Simulation summary

We ran optB88-vdW//rev-vdW-DF2 on the dissociation step *CC(O)CHC(CF3)O → *CHC(CF3)O + *CCO on the (0001) facet of Ru (remark: not checked against measurements) and found that its reaction energy (each species adsorbed separately) is -0.43 eV.
We ran HSE06-D3(BJ)//r2SCAN+rVV10 on the reaction OH* + Hthd → thd* + H2O (Hthd = 2,2,6,6-tetramethyl-3,5-heptanedione (enol)) on SiOCH model surface of methylated a-SiO2 (2.8 Si-CH3/nm², 1.4 OH/nm²) (lateral cell area: 1.45 nm²) (remark: not checked against measurements; one patch of a glass that a learned potential made; the slab may have a lower form) and found that its reaction energy (from the separated reactants to the separated products) is -0.20 eV.
When the reaction SiMe2(nBu)(NMe2) → C8H20NSi* + H* (by C-H scission; SiMe2(nBu)(NMe2) = butyl(dimethylamino)dimethylsilane) on bare Mo(110) (1.12 nm² cell) is calculated with rev-vdW-DF2//r2SCAN+rVV10 (remark: not checked against measurements), the reaction energy (from the separated reactants to the adsorbed products, with the surface annealed) is -2.28 eV.